Simulation summary

ωB97M-V/SMD//B3LYP-D4 with no outer waters run on [GeCl(OH)3]⁰(aq), T-4 geometry, singlet spin state finished: Wiberg bond order of the Ge–Cl bond = 0.87, smallest Ge–O(hydroxide) Wiberg bond index (WBI) = 0.78, Ge–OH Wiberg bond order (highest value) = 0.79